Q: What does ωB97X-D3(BJ) give for gaseous Hf(CH2SiH2CH2SiH2(cyclo[CHCHCHCHCH]))CpCl2?
A: The dipole moment is 2.68 D.